Within BEEF-vdW on rev-vdW-DF2 geometries, an ordered monolayer of the carboxylic acid C11H5F17O2 (R-COOH → RCOO* + ½ H2, R = 1H,1H,2H,2H-perfluorodecyl) on adsorbate-free Nb(110) surface (packing density 2.61 molecules/nm², 1 per supercell) (remark: not checked against measurements; a carboxylate has bent over, and binds through its carbon too) is found to have a grafting energy per molecule from the vapour onto the ungrafted surface (favourable when negative) of -3.42 eV.

An O atom (bonded to 2 Ga and 1 Zn at 1.81 to 1.96 Å) in amorphous GaZnO_x (Ga/Zn = 1/2) (no defects, quench #3) was studied in HSE06 on r2SCAN geometries (remark: such values missed their lab check; a learned potential made the glass), where its C_Q (e²qQ/h) of ¹⁷O equals 5.99 MHz.

The reaction Ga(C2H5)3(g) + H* → Ga(C2H5)2* + C2H6(g) (exchange with a surface group; the molecule's C atom bonds to the surface group's H atom, and the rest of the molecule stays on the surface) at a surface Al atom on AlN(0001) surface with hydrogen adatoms (75% H coverage of the top-layer atoms, lateral cell area 1.00 nm²) was studied in r2SCAN+rVV10 (remark: not checked against measurements; a higher saddle may lie on the way; a lower path may exist; the saddle covers only a later part of the step), where its transition-state energy relative to an intermediate equals 2.14 eV and its transition-state energy relative to the separated reactants equals -0.92 eV.

Within r2SCAN+rVV10, phosphorus incorporated on the antimony sublattice in BiSbTe₃ (P2/m) (ordered alloy) is found to have a net atomic charge of P from Bader analysis, defect charge state 0 of -0.02 e.

Within DD-r2SCAN, iron incorporated on the lanthanum sublattice in hexagonal La₂O₃ (net magnetization 6 μB (q = +3), 7 μB (q = +2), metastable geometry for q = +3) (remark: the same atoms are lower as another defect; may be a broken-symmetry spin state; the host itself traps this carrier about as well) is found to have a (3+/2+) defect level above the top of the valence band of 0.94 eV and a (3+/2+) defect level below the bottom of the conduction band of 5.09 eV.

Within rev-vdW-DF2, a cluster of 4 Sn atoms on a MoSe₂ monolayer (lowest-energy isomer identified, without surface reaction) (remark: the same calculation in r2SCAN+rVV10 missed its lab check; a much lower form may have been missed; the program warned about an electronic state; the heaped form may be barely stable, or a saddle; the flat form isn't level) is found to have an average binding energy per atom of the supported cluster, free-atom reference (positive = bound) of 2.53 eV.

Within r2SCAN+rVV10, a single Mn atom on unsupported monolayer hexagonal BN with one B vacancy at 4% equibiaxial tensile strain (at the top of the penetration barrier) is found to have an atom-to-midplane distance of the sheet of 0.00 Å, an electrons lost by Mn according to Bader charge analysis of 1.51 e, a Hirshfeld spin moment of Mn of 3.57 μB, a N↑ − N↓ of 4 μB, a d_min(Mn–N) of 1.79 Å and an E_def of the sheet of 0.51 eV.

Within transition-state theory on PBEsol, a W monomer at a close-packed step on Rh(100) (remark: the same calculation in r2SCAN+rVV10 missed its lab check on barriers; the adatom is metastable, as it's lower once it enters or rearranges the surface) is found to have a hop frequency per pathway for crossing the descending step at 25 °C of 2.1e-26 s⁻¹, a hop frequency per pathway for crossing the descending step at 100 °C of 9.4e-19 s⁻¹, a hop frequency per pathway for crossing the descending step at 250 °C of 4.9e-10 s⁻¹ and a hop frequency per pathway for crossing the descending step at 400 °C of 3.4e-05 s⁻¹.

Within r2SCAN, Ga_i in amorphous Ti₃₅Al₁₅N₅₀ (relaxed from the largest voids, site-averaged) (remark: not checked against measurements; a learned potential made the glass) is found to have a solution energy referenced to bulk Ga of 1.56 eV.

An O atom (bonded to 1 In and 2 Ga; 3.22 Å from the defect) at an O vacancy (charge +2; the missing O was bonded to 2 In and 1 Ga; nearest metals In at 2.3 Å, Ga at 2.6 Å, In at 2.8 Å, Zn at 3.0 Å and In at 3.8 Å) in amorphous In-Ga-Zn-O (In:Ga:Zn = 4:1:1) was studied in HSE06 on r2SCAN geometries (remark: such values missed their lab check; a learned potential made the glass; the sign means little, as η is near 1), where its C_Q (e²qQ/h) of ¹⁷O equals -5.09 MHz.

the reaction Mo(CH2CHCH2)Cp(CO)2* → Mo(CH2CHCH2)(CO)2* + (Cp)* on Mo(321) precovered with 6.6 CO per nm² (A = 1.67 nm²) was studied in RPBE//rev-vdW-DF2 (remark: the barrier may be far too high, as the path may not begin at the reactant's lowest pose; the path may rise further; any barrier to entering the layer is left out; only an estimate, as no saddle converged), where its ETS relative to the gas-phase reactant equals 2.59 eV.

Within r2SCAN, S-substituted GaSb (F-43m, 3.12% S occupancy on the Sb site, 5.5×10²⁰ cm⁻³) (neutral dopants in a periodic supercell, lattice constants fixed at the undoped r2SCAN+rVV10 values, without SOC) (remark: the same calculation in HSE06 missed its lab check) is found to have a calculated host band gap change from the same number of free electrons alone (jellium countercharge, no dopant atoms) of 0.000 eV.

Within r2SCAN ΔSCF on r2SCAN+rVV10 geometries, a Ti atom (bonded to 4 Cl, and to 2 O of the surface) of intact adsorbed TiCl4 on bare anatase TiO2(101) (coverage 0.86 per nm²) (remark: its lab check passed, but had no case like this; less sure for a transition metal in a compound) is found to have a XPS chemical shift of Ti 2p3/2 from the substrate component of -0.02 eV, an initial-state part of BE(Ti 2p3/2) − BE(substrate Ti 2p3/2) of 0.23 eV and a final-state (screening) contribution to the Ti 2p3/2 binding energy shift from the substrate line of -0.25 eV.

Within HSE06 ΔSCF on r2SCAN geometries, Sc on Si's site next to vanadium (V, which isn't a vacancy) on Si's site in 4H-SiC (P63mc) (4H polytype, charge 0, on the Si site with 4 C at 1.88 to 1.89 Å and the Si site with 4 C at 1.89 to 1.90 Å, atom: V with 4 C at 1.83 to 1.96 Å, part of the defect) (remark: such values missed their lab check, which had only other elements) is found to have a V 2p core-level binding-energy shift relative to vanadium (V) on the Si site at charge +1 of -0.71 eV.

Within HISS, the indium–vacancy complex (In_Ga–V_Ga) in alpha-GaN (N↑ − N↓ equivalent to 2 μB at q = +1 and 3 μB at q = 0) (remark: the same atoms are lower as another defect; may be a broken-symmetry spin state; the spin is unsure; the carrier's state changes on the way, so the curve is extrapolated; the carrier changes its orbital on the way; from an extrapolated curve; such barriers missed their lab check, and real ones can be far lower) is found to have a classical electron-capture energy barrier from the crossing of the configuration-coordinate curves, initial charge +1 of 2.17 eV.

Within B3LYP-D4/C-PCM, the aqueous oxidation of the Si-Si bond of Si(AsH2)(SiH3)(OH)-SiH3 (a cluster model of silicon with arsenic) by H2O2 (3 further explicit waters, etchant at 1 mol/L, multistep oxidation) (remark: this method missed its lab check) is found to have a ΔG at 25 °C from the lower to the upper of the two points defining the ωB97M-V barrier of 84.5 kJ mol⁻¹.